{"compound": "rhombohedral InSbTe₂", "space_group": "R3̄m", "method": "r²SCAN", "enthalpy of formation [eV atom⁻¹]": -0.20}
{"compound": "rhombohedral AgCrS₂", "space_group": "R3m", "method": "r²SCAN", "enthalpy of formation [eV atom⁻¹]": -0.73}
{"compound": "orthorhombic ordered Cs₀.₅Rb₀.₅PdTe₂", "space_group": "C222₁", "method": "r²SCAN", "enthalpy of formation [eV atom⁻¹]": -0.73}
{"compound": "Sr2GeP4", "space_group": "I-42d", "method": "r²SCAN", "enthalpy of formation [eV atom⁻¹]": -0.80}
{"compound": "orthorhombic Rb₄ZnBeO₄", "space_group": "I222", "method": "HSE", "enthalpy of formation [eV atom⁻¹]": -1.45}
{"compound": "monoclinic NaSmGeS₄", "space_group": "P2₁", "method": "r²SCAN", "enthalpy of formation [eV atom⁻¹]": -1.39}
{"compound": "monoclinic NbOCl₂", "space_group": "C2", "method": "r2SCAN+D4", "enthalpy of formation [eV atom⁻¹]": -2.12, "experimental value": "formation enthalpy -185 kcal/mol (298 K)"}
{"compound": "rhombohedral MgPdPt₃In₃", "space_group": "R3̄m", "method": "GGA-PBEsol", "enthalpy of formation [eV atom⁻¹]": -0.55}
{"compound": "triclinic LiPHF₅", "space_group": "P1̄", "method": "r²SCAN", "enthalpy of formation [eV atom⁻¹]": -2.51}
{"compound": "cubic CsNaHfF₆", "space_group": "F4̄3m", "method": "r2SCAN+rVV10", "enthalpy of formation [eV atom⁻¹]": -3.68}
{"compound": "rhombohedral NaScS₂", "space_group": "R3m", "method": "r2SCAN+rVV10", "enthalpy of formation [eV atom⁻¹]": -2.00}
{"compound": "NaCaBO3", "space_group": "P213", "method": "r²SCAN", "enthalpy of formation [eV atom⁻¹]": -2.71}
{"compound": "tetragonal ScZrN₂", "space_group": "P4₂/mmc", "method": "r²SCAN", "enthalpy of formation [eV atom⁻¹]": -2.10}
{"compound": "orthorhombic Ta₂Ir₃ZnSb₃", "space_group": "Imm2", "method": "HSE", "enthalpy of formation [eV atom⁻¹]": -0.65}
{"compound": "trigonal Zn(OH)₂", "space_group": "P3̄m1", "method": "r2SCAN+rVV10", "enthalpy of formation [eV atom⁻¹]": -1.29, "experimental value": "Zn(OH)2 (orthorhombic, P212121): formation enthalpy -644 kJ/mol, or -1.33 eV/atom"}
{"compound": "TaNbW", "space_group": "I4mm", "method": "r²SCAN", "enthalpy of formation [eV atom⁻¹]": -0.05}